Calculations on the point defect Ir_{Zr} in m-ZrO2 (charge -2, spin 1/2, about C1 symmetry, nucleus: Ir with 4 O at 1.93 to 2.07 Å and 1 Zr at 2.83 Å, part of the defect and with the most spin) with DD-PBE0 on HSE06 geometries (remark: transition-metal guests' couplings missed their lab check; this charge is never the stable one; much of the isotropic part may be the PAW potential's error; the PAW potential made test molecules' isotropic parts too large; the orbital term is left out, and may be large; the isotropic part lacks core polarization) yield an isotropic ¹⁹³Ir hyperfine coupling a of -46.5 MHz.